{"formula": "gaseous ZnCl2(CO)", "case": "name: carbonyldichlorozinc", "xc": "PBE0-D3(BJ)//ωB97X-D3(BJ)", "remark": "not checked against measurements", "vertical ionization energy [eV]": 10.87, "adiabatic ionization energy [eV]": 10.43, "vertical electron affinity [eV]": 0.32, "adiabatic electron affinity [eV]": 1.56, "anion vertical detachment energy [eV]": 2.48}
{"formula": "gaseous SiCl2(SMe)", "case": "name: dichloro(methanethiolato)silicon", "xc": "PBE0-D3(BJ)//ωB97X-D3(BJ)", "remark": "not checked against measurements", "vertical ionization energy [eV]": 8.31, "adiabatic ionization energy [eV]": 7.17, "vertical electron affinity [eV]": 1.53, "adiabatic electron affinity [eV]": 2.48, "anion vertical detachment energy [eV]": 3.30}
{"formula": "gaseous BMe2F", "case": "name: fluorodimethylborane", "xc": "ωB97M-V//ωB97X-D3(BJ)", "vertical ionization energy [eV]": 11.18, "adiabatic ionization energy [eV]": 10.37}
{"formula": "gaseous SiH(NMe2)3", "case": "name: tris(dimethylamino)silane (3DMAS)", "xc": "B2GP-PLYP-D3(BJ)//ωB97X-D3(BJ)", "remark": "not checked against measurements", "vertical ionization energy [eV]": 7.60, "adiabatic ionization energy [eV]": 7.27}
{"formula": "gaseous YCl3(SMe2)", "case": "name: trichloro(dimethyl sulfide)yttrium", "xc": "ωB97M-V//ωB97X-D3(BJ)", "remark": "not checked against measurements", "vertical ionization energy [eV]": 10.68, "adiabatic ionization energy [eV]": 9.33, "adiabatic electron affinity (the anion is in loosely held pieces) [eV]": 1.28}
{"formula": "gaseous Al(NEt2)", "case": "name: (diethylamido)aluminium", "xc": "ωB97M-V//ωB97X-D3(BJ)", "vertical ionization energy [eV]": 7.90}